Computed values

Formula  Symmetry  Theory  Result
MgB$_{2}$C$_{2}$(010)  Pnnm, no. 58  r²SCAN  ionization energy 2.5 eV
Ho$_{3}$CrC$_{3}$  Cmcm, no. 63  r²SCAN  E$_{f}$ -0.5 eV per atom
Mn3CoSi  P213  r²SCAN+DMFT at 600 K with a fixed double counting, paramagnetic, from the conductivity under 0.5 eV  plasma energy ħω_p from σ$_{1}$(ω) below 0.5 eV in dynamical mean-field theory 3.92 eV
CeOs$_{2}$Si$_{2}$  I4/mmm, no. 139  PBEsol  calculated bandgap 0.0 eV